Within DFT-PBEsol, In₂CoNiSb₂ (space group R3m, no. 160) ((101̄0) plane strained biaxially by +1%, remaining dimensions unchanged) is found to have a minimum optical phonon frequency ω_min at the Γ point (imaginary modes negative) of 74.00 cm-1.

Within DFT (r2SCAN), MgCd₂Zn₂S₅ (space group Imm2, no. 44) is found to have a minimum optical phonon frequency ω_min at the Γ point (imaginary modes negative) of 43.23 cm-1, a mean high-frequency relative permittivity of 5.084 and a zero-frequency electronic refractive index (directional average) of 2.255.

Within MACE-MPA-0 (machine-learned potential), Co2NiAl3 (space group P4/mmm) is found to have a minimum optical phonon frequency ω_min at the Γ point (imaginary modes negative) of 142.1 cm-1.

TiAlSe (space group P4/nmm, no. 129) (at the lattice parameters of ZrAlSe) was studied in hybrid DFT (HSE06), where its minimum optical phonon frequency ω_min at the Γ point (imaginary modes negative) equals 64.15 cm-1.

BiIn₂SbTe₆ (space group Pm, no. 6) was studied in rVV10, where its minimum optical phonon frequency ω_min at the Γ point (imaginary modes negative) equals 28.82 cm-1.

Within DFT (r2SCAN), Al7P3As4 (space group R3m) is found to have a minimum optical phonon frequency ω_min at the Γ point (imaginary modes negative) of 46.98 cm-1, a mean κ_lat (T = 300 K) of 51.24 W/(m·K), a κ_L perpendicular to c at 300 K of 61.86 W/(m·K), a lattice thermal conductivity κ_L along c at 300 K of 30.00 W/(m·K) and an isotopically pure lattice thermal conductivity κ_pure at 300 K, averaged over x, y and z of 51.24 W/(m·K).

Hf4AsSnN2 (space group P-6m2) was studied in DFT-PBEsol, where its minimum optical phonon frequency ω_min at the Γ point (imaginary modes negative) equals 68.69 cm-1, its 300 K lattice-scattering resistivity in the basal plane equals 13.07 μΩ·cm, its c-axis electron-phonon resistivity at 300 K equals 43.64 μΩ·cm, its electron-phonon coupling parameter equals 0.319 and its electron MFP at 300 K equals 10.07 nm.

Within HSEsol, ZrTi₂AlB (space group P4/mmm, no. 123) is found to have a minimum optical phonon frequency ω_min at the Γ point (imaginary modes negative) of 174.5 cm-1.